Simulation summary

Formula, Functional, Interface energy [J/m²]
6H-SiC(0001) with a ScNi overlayer, r2SCAN, 1.07